Calculated properties

formula, space group, case, functional, remark, cell volume per atom [Å³ per atom]
BeSe2, C2/m, at a pressure of 2 GPa, HSE06 hybrid DFT, doubtful, 18